Simulation summary

r2SCAN+rVV10 predicts that H adatom on amorphous Al2O3 with 7.2 OH/nm² (adsorbate surface density 0.90 × 10¹⁸ m⁻²) (remark: a self-trapped state could be lower; one small patch, and a learned potential made the glass; the surface is metastable, as it has a lower form; a bond of the surface opens) has a q_ads (Bader, net) of 0.57 e, a VL shift upon adsorption of -0.04 eV and an absolute Hirshfeld spin moment of the adsorbate of 0.07 μ_B.
r2SCAN+rVV10 predicts that Si5H12 adsorbed on the α-cristobalite SiO2 (101) surface (4.9 single silanols nm⁻²) (adsorbed without dissociation, 0.61/nm²) (remark: some Bader basins are ill defined) has a q_ads (Bader, net) of 0.04 e.
rev-vdW-DF2 predicts that MoO2(acac)2 adsorbed on Mo(110) precovered with 9.1 H per nm² (1.75 nm² cell, acac: acetylacetonate) has a total net Bader charge summed over the adsorbate atoms of -2.24 e, a work-function difference between the surface with and without the adsorbate of -0.88 eV and a highest harmonic vibrational frequency of the adsorbate of 3114 cm-1.
rev-vdW-DF2 predicts that RuO3 adsorbed on Ru(0001) with an I precoverage of 5.9 nm⁻² (slab cell with a surface area of 1.02 nm²) has a total net Bader charge summed over the adsorbate atoms of -0.99 e, a work-function difference between the surface with and without the adsorbate of 0.53 eV and a highest harmonic vibrational frequency of the adsorbate of 855 cm-1.
r2SCAN+rVV10 predicts that Cr(CO)6 adsorbed on hydroxylated monoclinic HfO2(-111), with 2.3 terminal OH and 2.3 bridging OH per nm² (coverage 0.76 per nm², intact) (remark: a bond of the surface opens) has a q_ads (Bader, net) of -0.30 e and a VL shift upon adsorption of 0.40 eV.
rev-vdW-DF2 predicts that CH3CH(CH2)NCHCNC(CH2)CH2 adsorbed on Ni(111) has a total net Bader charge summed over the adsorbate atoms of -1.18 e, a ΔΦ_ads at an area of 1.32 nm² per adsorbate of -0.90 eV and a highest harmonic vibrational frequency of the adsorbate of 3077 cm-1.
rev-vdW-DF2 predicts that Ti(NH2)Br3* on N/Ti-terminated TiN(100) has a total net Bader charge summed over the adsorbate atoms of -0.74 e, a ΔΦ_ads at an area of 1.07 nm² per adsorbate of 0.91 eV and a highest harmonic vibrational frequency of the adsorbate of 3447 cm-1.
r2SCAN+rVV10 predicts that BuNH2 adsorbed on bare Cu(111) (adsorbed without dissociation, 1.14/nm²) has a q_ads (Bader, net) of 0.06 e and a ΔΦ_ads of -1.27 eV.
rev-vdW-DF2 gives the CCHCHC/Rh(211) adsorption system a total net Bader charge summed over the adsorbate atoms of -0.65 e, a ΔΦ_ads at an area of 1.07 nm² per adsorbate of -0.37 eV and a highest harmonic vibrational frequency of the adsorbate of 3040 cm-1.
r2SCAN+rVV10 gives SiH2(NHtBu)2 adsorbed on amorphous InGaZnO4 with 6.9 OH per nm² (adsorbed without dissociation, 0.43/nm²) (remark: one small patch, and a learned potential made the glass; the surface is metastable, as it has a lower form; a bond of the surface opens) a q_ads (Bader, net) of 0.26 e and a VL shift upon adsorption of -0.09 eV.
rev-vdW-DF2 predicts that the CCHCO/Ir(211) adsorption system has a total net Bader charge summed over the adsorbate atoms of -0.54 e, a ΔΦ_ads at an area of 1.09 nm² per adsorbate of 0.27 eV and a highest harmonic vibrational frequency of the adsorbate of 3006 cm-1.
rev-vdW-DF2 gives CH3C(CH2)CH2 adsorbed on the Mo/N-terminated (001) surface of β-Mo2N a total net Bader charge summed over the adsorbate atoms of -0.55 e, a ΔΦ_ads at an area of 1.08 nm² per adsorbate of -0.29 eV and a highest harmonic vibrational frequency of the adsorbate of 3082 cm-1.
rev-vdW-DF2 gives Ti(CH3)2/C54-TiSi2(111) (Si-terminated) a total net Bader charge summed over the adsorbate atoms of 0.24 e, a ΔΦ_ads at an area of 1.36 nm² per adsorbate of -0.18 eV and a highest harmonic vibrational frequency of the adsorbate of 3021 cm-1.
rev-vdW-DF2 predicts that Al(N(CH3)2)F adsorbed on Al/Ir-terminated IrAl(110) has a total net Bader charge summed over the adsorbate atoms of 0.49 e, a ΔΦ_ads at an area of 1.02 nm² per adsorbate of -0.19 eV and a highest harmonic vibrational frequency of the adsorbate of 2986 cm-1.
r2SCAN+rVV10 gives Hf(NEtMe)4 adsorbed on Si(110), with one H on each top Si atom (coverage 0.60 per nm², intact) a q_ads (Bader, net) of 0.00 e and a VL shift upon adsorption of -0.10 eV.
r2SCAN+rVV10 gives HCl on the Ge(100)-(2×1):H surface, one H on every dimer atom (adsorbed without dissociation, 0.78/nm²) a q_ads (Bader, net) of -0.04 e and a VL shift upon adsorption of 0.10 eV.
r2SCAN+rVV10 gives RuO4 adsorbed on a free monolayer of MoS2, with one top S in 16 missing (coverage 0.72 per nm², intact) (remark: at best metastable, as a reacted form is lower in r2SCAN+rVV10) a q_ads (Bader, net) of -0.15 e and a VL shift upon adsorption of 0.18 eV.
rev-vdW-DF2 predicts that Co(CH3CH(CH2)NC(CH3)NCH(CH3)CH3) on the Al/Co-terminated CoAl(110) surface (remark: the program warned about an electronic state) has a total net Bader charge summed over the adsorbate atoms of -1.15 e, a ΔΦ_ads at an area of 1.6 nm² per adsorbate of -1.06 eV and a highest harmonic vibrational frequency of the adsorbate of 3061 cm-1.
rev-vdW-DF2 gives the CCHCC/W(110) adsorption system a total net Bader charge summed over the adsorbate atoms of -2.19 e, a ΔΦ_ads at an area of 1.14 nm² per adsorbate of -0.06 eV and a highest harmonic vibrational frequency of the adsorbate of 3018 cm-1.
rev-vdW-DF2 predicts that Zr(CH3)Cp2 adsorbed on Si-terminated ZrSi2(021) (axes c < a < b) has a total net Bader charge summed over the adsorbate atoms of -0.01 e, a ΔΦ_ads at an area of 1.53 nm² per adsorbate of -1.29 eV and a highest harmonic vibrational frequency of the adsorbate of 3165 cm-1.